DFT results

Crystal; Symmetry; Theory; Remark; ΔE_mix vs. R-3m Sc4Rh2CoPd and R-3m Sc4Rh2CoNi [meV per atom]
monoclinic Sc8Rh4Co2NiPd; #10; BEEF-vdW; doubtful: it includes the strain energy of another functional's geometry; 0.096